First-principles data

•Ga≡N3 defect near the interface of SiO2 on polar-face Al0.25Ga0.75N, 0.6 Å into the Al0.25Ga0.75N from interface 1, the metal face, (0001), of Al0.25Ga0.75N against SiO2, total charge 0, reaction: Ga• + HCl → Ga-Cl + H by DFT-HSE06 (remark: one path at one site in one model; the released atom ends up bonded, not free; an end point may not be fully relaxed; may include a change elsewhere in the stack; not checked against measurements) => ΔEFS vs. DB⁰ + HCl(g) -0.02 eV, ΔE(∞), reactants and products each at infinite separation 0.86 eV
Si_2O≡Si dangling bond near the Si(001)/SiO2 interface, 1.2 Å into the Si from interface 1, total charge 0, reaction: Si• + HCl → Si-Cl + H by DFT-HSE06 (remark: one path at one site in one model; the released atom ends up bonded, not free; an end point may not be fully relaxed; the path dips below its end; not checked against measurements) => ΔEFS vs. DB⁰ + HCl(g) -0.35 eV